Calculations on BaFe2P2O8 (space group P-1, no. 2) (uniaxial [010] strain of +2.4%, laterally clamped) with r²SCAN yield a nearest-neighbor distance averaged over all atoms of 1.724 Å, a minimum first-shell distance around Ba of 2.869 Å and a longest Ba bond length in the first coordination shell of 3.592 Å.

Calculations on TiRhCu2Al8 (space group P422, no. 89) with SevenNet-0 (machine-learned potential) (remark: doubtful: it relaxed to a cell whose proportions differ from the given one's by over 8%) yield a G_Hill of 10.86 GPa, a Young's modulus (Voigt–Reuss–Hill average) of 31.46 GPa, an elastic modulus C11 of 130.7 GPa, an elastic modulus C12 of 120.6 GPa, an elastic modulus C13 of 93.34 GPa and an elastic modulus C33 of 96.77 GPa.